Calculated properties

crystal & symmetry & system & functional & total magnetic moment per atom [μ_B/atom] \\
\hline
Ce$_{2}$CN$_{2}$O$_{2}$ & P$\bar{3}$m1 & on the lattice of Yb2CN2O2 & PBEsol+SOC & 0.3 \\